Computed values

When Na(110) [Im-3m] on a LaSn3(110) [Pm-3m] substrate is calculated with r²SCAN+rVV10, the ideal work of separation (W_sep) is 1.03 J/m², the shortest interfacial contact distance is 3.09 Å and the ΔΦ (Na relative to LaSn3) is -1.30 eV. We ran r²SCAN+rVV10 on LaSeF(10-14) [P63/mmc] on a CaSe(100) [Fm-3m] substrate, coincidence cell 2 and found that its ideal work of separation (W_sep) is 0.681 J/m², its shortest interfacial contact distance is 2.24 Å and its interface dipole barrier is -0.109 eV. When a Cd(0001) coating on Ti2N(110) is calculated with r²SCAN+rVV10, the separation work is 2.38 J/m², the work of adhesion (limited to the metal's work of cohesion) is 0.919 J/m², the contact angle (CA) is 0 deg and the interface spacing is 1.83 Å. We ran r²SCAN+rVV10 on Ti(0001) on NaF(001) (rock salt structure) (remark: this method failed a lab check: a work of adhesion's change between two substrates) and found that its separation work is 0.710 J/m², its work of adhesion (limited to the metal's work of cohesion) is 0.714 J/m² and its contact angle (CA) is 135 deg. We ran r²SCAN+rVV10 on Ti3Al(10-10) [P63/mmc] on a Cu(111) [Fm-3m] substrate, coincidence cell 2 and found that its ideal work of separation (W_sep) is 3.55 J/m², its shortest interfacial contact distance is 2.35 Å and its ΔΦ (Ti3Al relative to Cu) is -0.624 eV. When TiC(100) [Fm-3m] on a Li(100) [Im-3m] substrate is calculated with r²SCAN+rVV10, the ideal work of separation (W_sep) is 1.68 J/m², the shortest interfacial contact distance is 2.03 Å and the ΔΦ (TiC relative to Li) is 1.57 eV. We ran r²SCAN+rVV10 on ThSe(100) [Fm-3m] on a WC(10-10) [P-6m2] substrate, coincidence cell 2 and found that its ideal work of separation (W_sep) is 3.03 J/m², its shortest interfacial contact distance is 2.33 Å and its ΔΦ (ThSe relative to WC) is -2.88 eV. When Ni5Ge3(100) [C2] on a Xe(110) [Fm-3m] substrate is calculated with r²SCAN+rVV10 (remark: this method failed a lab check: work of separation), the ideal work of separation (W_sep) is 0.189 J/m². We ran r²SCAN+rVV10 on TiGa3(112) [I4/mmm] on a Cu(110) [Fm-3m] substrate, coincidence cell 2 and found that its ideal work of separation (W_sep) is 2.97 J/m², its shortest interfacial contact distance is 2.36 Å and its ΔΦ (TiGa3 relative to Cu) is -0.402 eV. We ran r²SCAN+rVV10 on RbBr(100) [Fm-3m] on a CuInSe2(110) [I-42d] substrate, coincidence cell 2 and found that its ideal work of separation (W_sep) is 0.235 J/m², its shortest interfacial contact distance is 2.77 Å and its interface dipole barrier is -1.38 eV. When Pb3O4(100) [Pbam] on a GaAs(110) [F-43m] substrate is calculated with r²SCAN+rVV10, the ideal work of separation (W_sep) is 1.10 J/m², the shortest interfacial contact distance is 1.74 Å and the interface dipole barrier is 0.639 eV. We ran r²SCAN+rVV10 on Pbcn Rh2O3(100) on Fd-3m Si(100) and found that its ideal work of separation (W_sep) is 3.37 J/m², its shortest interfacial contact distance is 1.65 Å and its interface dipole barrier is 0.0896 eV.